DFT results

Within TASK, an O vacancy with added H near the interface of orthorhombic Hf0.5Zr0.5O2(100) on amorphous SiO2 (5.7 Å into the amorphous SiO2 from interface 1) (remark: one site in one model; the same calculation in HSE06 missed its lab check) is found to have a position of the +1/0 level above the valence-band top of orthorhombic Hf<sub>0.5</sub>Zr<sub>0.5</sub>O<sub>2</sub> of 3.94 eV and a position of the 0/-1 level above the valence-band top of orthorhombic Hf<sub>0.5</sub>Zr<sub>0.5</sub>O<sub>2</sub> of 5.03 eV.